At the DFT (PBEsol) level, Ni1 Si2 Ti1 in P4/mmm, no. 123 (+2% biaxial strain in the (001) plane, other dimensions held) shows an electronic DOS in a window of about ±0.2 eV centered on the Fermi energy of 0.477 states/eV per atom, a mean Fermi speed of 4.280 10⁵ m/s, a strain energy Es of 10.31 meV/atom and an average in-plane stress (tensile positive) of 7.127 GPa.